First-principles data

amorphous InGaZnO<sub>4</sub>, O atom (bonded to 1 In, 1 Ga and 1 Zn; 3.65 Å from the defect) at an O vacancy (charge 0; the missing O was bonded to 1 In, 1 Ga and 2 Zn; nearest metals Ga at 1.7 Å, Zn at 1.8 Å, Zn at 2.3 Å, In at 2.4 Å and Zn at 3.2 Å)
functional: r²SCAN
remark: such values missed their lab check; a learned potential made the glass; the sign means little, as η is near 1
¹⁷O C_Q: 4.63 MHz
quadrupolar asymmetry: 1